Computed values

gaseous MoBr(CO)3, name: bromotricarbonylmolybdenum | ωB97M-V//ωB97X-D3(BJ) (remark: not checked against measurements) | vertical ionization energy 8.65 eV | adiabatic ionization energy 8.11 eV | vertical EA 2.91 eV | EA_adiab 3.26 eV | vertical photodetachment energy of the anion 3.66 eV
gaseous SiHMe(OEt), name: ethoxohydrido(methyl)silicon | PBE0-D3(BJ)//ωB97X-D3(BJ) (remark: not checked against measurements) | vertical ionization energy 7.54 eV | adiabatic ionization energy 6.41 eV | vertical EA 0.26 eV | EA_adiab 0.94 eV | vertical photodetachment energy of the anion 1.66 eV
gaseous Sr(O2CH), name: (formato)strontium | CCSD(T)//ωB97X-D3(BJ) (remark: not checked against measurements) | vertical ionization energy 5.25 eV | adiabatic ionization energy 5.15 eV | vertical EA 0.87 eV | EA_adiab 0.91 eV | vertical photodetachment energy of the anion 0.96 eV
gaseous RuO2F, name: fluorodioxoruthenium | PBE0-D3(BJ)//ωB97X-D3(BJ) (remark: not checked against measurements; the double hybrid and the other functionals disagree) | vertical ionization energy 10.86 eV
gaseous ZrFCl2, name: dichlorofluorozirconium | r2SCAN-D4//ωB97X-D3(BJ) | vertical ionization energy 8.06 eV
gaseous SnCl2(CO), name: carbonyldichlorotin | CCSD(T)//ωB97X-D3(BJ) (remark: not checked against measurements) | vertical ionization energy 9.94 eV | adiabatic ionization energy 9.50 eV | vertical EA 0.76 eV | electron affinity (adiabatic, anion in loosely held pieces) 1.53 eV | VDE of the anion (dissociated into weakly bound fragments) 1.79 eV
gaseous Ru(MeCp)(dmpd), name: (2,4-dimethylpentadienyl)(methylcyclopentadienyl)ruthenium | ωB97M-V//ωB97X-D3(BJ) (remark: not checked against measurements) | vertical ionization energy 6.98 eV | adiabatic ionization energy 6.54 eV
gaseous Nb(NtBu)Br3, name: tribromo(tert-butylimido)niobium | ωB97M-V//ωB97X-D3(BJ) (remark: not checked against measurements) | vertical ionization energy 9.72 eV | adiabatic ionization energy 9.26 eV | vertical EA 1.47 eV | EA_adiab 2.01 eV | vertical photodetachment energy of the anion 2.40 eV
gaseous Sc(SH)2, name: bis(sulfanyl)scandium | r2SCAN-D4//ωB97X-D3(BJ) (remark: not checked against measurements) | vertical ionization energy 7.01 eV | adiabatic ionization energy 6.55 eV | vertical EA 1.24 eV | EA_adiab 1.29 eV | vertical photodetachment energy of the anion 1.31 eV
gaseous TeMeBr, name: bromo(methyl)tellurium | r2SCAN-D4//ωB97X-D3(BJ) (remark: not checked against measurements) | vertical ionization energy 8.08 eV | adiabatic ionization energy 8.06 eV | vertical EA 0.66 eV | EA_adiab 1.72 eV | vertical photodetachment energy of the anion 2.51 eV
gaseous PF4, name: phosphorus tetrafluoride | r2SCAN-D4//ωB97X-D3(BJ) (remark: not checked against measurements) | vertical ionization energy 10.69 eV | adiabatic ionization energy 7.74 eV | vertical EA 1.28 eV | EA_adiab 2.76 eV | vertical photodetachment energy of the anion 3.94 eV
gaseous SnMeI, name: iodo(methyl)tin | B2GP-PLYP-D3(BJ)//ωB97X-D3(BJ) (remark: not checked against measurements) | vertical ionization energy 8.40 eV | adiabatic ionization energy 8.22 eV | EA_adiab 1.33 eV